Calculated properties

HSE06 predicts that neutral V_P (site 3 of 8) in trigonal ordered In0.375Ga0.125Al0.5P (P3m1, No. 156) (simulation box of 48 atoms) has a theoretical gap between filled and empty levels of 0.000 eV and a largest spin moment on one atom of 0.101 μB.
HSE06 predicts that orthorhombic Zr2Ti2Al3 (Cmmm, No. 65) has a theoretical band gap of 0.00 eV.
HSE06 gives the (110) face of tetragonal Fe4Pt (I4/m, No. 87) (4.6 Å thin film) (remark: doubtful: it includes the strain energy of another functional's geometry) a surface energy of 2.22 J/m2.
r2SCAN gives trigonal Nb2VCN2 (P3m1, No. 156) a lattice constant a of 2.955 Å and a lattice constant c of 16.12 Å.
revTPSS predicts that neutral Vac_Pd in tetragonal V3Pd2 (I4/mmm, No. 139) (25-atom simulation cell, V-rich chemical potentials) (remark: doubtful: it includes the strain energy of another functional's geometry) has a formation energy of 1.94 eV.
HSE06 gives the (100) surface of IrAlO4 (Cmmm) (12.4 Å film) a density of states within about 0.2 eV of the Fermi level of 0.225 states/eV per atom.
optB88-vdW gives Au_Pd in cubic PdCuAl2 (Fm-3m, No. 225) (1 out of 8) (remark: doubtful: it includes the strain energy of another functional's geometry) a substitution energy of 1.18 eV.
SevenNet-0 (machine-learned potential) predicts that In2TaNbO8 (P2) has a formation energy of -2.30 eV/atom.
PBEsol gives neutral V_Pt in orthorhombic Co2PtNi3 (Amm2, No. 38) (36-atom supercell, referenced to the pure elements) a formation energy of 1.94 eV.
r2SCAN predicts that Ti_Ga in L12 Fe3Ga (11.1% Ti doping) (remark: doubtful) has a density of states within about 0.4 eV of the Fermi level of 0.534 states/eV per atom, a spin polarisation near the Fermi level of -46.65 %, a net spin moment of the cell of 64.8 μB and a largest spin moment on one atom of 2.625 μB.
HSE06 predicts that Mn substituting for Pt in Pt2Si (I4/mmm) (1 in 16) has a density of states within about 0.4 eV of the Fermi level of 0.145 states/eV per atom.
MACE-MPA-0 (machine-learned potential) predicts that neutral H_i in monoclinic CdSn5Te6 (C2/m, No. 12) (36-atom supercell, referenced to the pure elements) has a formation energy of 0.84 eV.
PBEsol predicts that neutral V_Hf in hexagonal HfMoN2 (P-6m2, No. 187) (simulation box of 32 atoms) has a density of states within about 0.4 eV of the Fermi level of 0.345 states/eV per atom.
r²SCAN+rVV10 gives In_Cr in cubic Ba2ZrCrO6 (Fm-3m, No. 225) (1 out of 4) a density of states within about 0.4 eV of the Fermi level of 0.178 states/eV per atom, a spin polarisation near the Fermi level of 95.76 %, a net spin moment of the cell of 5 μB and a largest spin moment on one atom of 1.583 μB.
PBEsol predicts that As_Pt in A15 Mo3Pt (Pm-3n, No. 223) (6.25% As doping) has a density of states within about 0.4 eV of the Fermi level of 0.955 states/eV per atom.
r²SCAN-L predicts that triclinic ordered Tl2S0.5Te0.25Se0.25 (P-1, No. 2) (remark: doubtful: it includes the strain energy of another functional's geometry) has an energy of mixing from Tl4SSe and Tl4STe in the C2/m structure of 1.824 meV/atom.
HSE06 predicts that the (100) face of tetragonal BaMgAg (I4/mmm, No. 139) (11.8 Å thin film) (remark: doubtful: it includes the strain energy of another functional's geometry) has a surface energy of 0.51 J/m2.
PBE0 gives antifluorite dimagnesium germanide a theoretical widest gap near the Fermi level of 1.151 eV and a theoretical gap between filled and empty levels of 1.151 eV. Experimentally, it has a band gap of 0.54 eV (antifluorite, 298 K).
HSE06 predicts that the (110) face of tetragonal Mn4CuAl5 (P4/mmm, No. 123) (3.9 Å thin film) has a magnetic moment of 1.48 μB/atom.
DSH gives Pb_W in tetragonal barium tungsten oxide (12.5% Pb doping) (remark: doubtful) a theoretical widest gap near the Fermi level of 3.934 eV.
HSE06 gives I substituting for Te (site 3 of 4) in HgZn2SeTe2 (Cm) (25% I) a theoretical widest gap near the Fermi level of 0.299 eV and a theoretical gap between filled and empty levels of 0.000 eV.
r2SCAN predicts that tetragonal LaOs2Ga2C (P4/mmm, No. 123) has a density of states within about 0.4 eV of the Fermi level of 0.458 states/eV per atom.
GAM predicts that monoclinic Y3SnTe2 (C2/c, No. 15) has a density of states within about 0.4 eV of the Fermi level of 0.339 states/eV per atom.
PBEsol+DMFT gives neutral V_I in trigonal chromic iodide (P-31m, No. 162) (simulation box of 24 atoms) a largest lasting moment of a d shell in the paramagnet of 3.802 μB and a largest instantaneous moment of a d shell of 3.937 μB.